Simulation summary

ωB97M-V//r²SCAN+rVV10 predicts that Al(OiPr)3 adsorbed on α-cristobalite SiO2(101) with 4.9 single silanols per nm² (intact molecule, surface coverage 0.61 nm^-2) (remark: the same calculation in r2SCAN+rVV10 missed its lab check; counts from the monomer, though the vapour can be largely dimers) has an energy of adsorption, negative when adsorption is favorable of -2.12 eV.
BEEF-vdW on rev-vdW-DF2 geometries gives an ordered monolayer of the thiol C4H10S (R-SH → RS* + ½ H2, R = butyl) on bare Ag(111) substrate (molecules packed at 3.97 per nm², 2 to a cell) (remark: this kind of calculation missed its lab check; without the metal adatoms that real thiolates bind; such changes were mostly too negative) a work function shift ΔΦ on coating of -0.37 eV.